- α-Al2O3 in R-3c, C on O's site next to C on O's site, charge -2: r2SCAN Q_Al (Bader, single atom at r = 1.6 Å from the defect centre) 2.43 e, Q_Al (Bader, single atom at r = 2.2 Å from the defect centre) 2.47 e, average Bader charge of 2 Al atoms 2.3 Å from the defect center 2.46 e, Q_Al (Bader, single atom at r = 2.4 Å from the defect centre) 2.45 e, Q_O (Bader, single atom at r = 2.5 Å from the defect centre) -1.67 e, average Bader charge of 3 O atoms 2.6 Å from the defect center -1.69 e
- clean AlN(10-10), surface Al atom (bonded to 3 N, and to Cl of the adsorbate; 0.1 Å above the adsorbate-free surface's top heavy atom) beside the adsorbed product of the step MoO2Cl2 → MoO2Cl* + Cl*, coverage 1.08 per nm²: r2SCAN on r2SCAN+rVV10 geometries (remark: the product may have lower forms) Bader charge on Al in the ground state 2.40 e, Bader atomic charge q(Al) in the core-hole final state, hole charge counted 2.65 e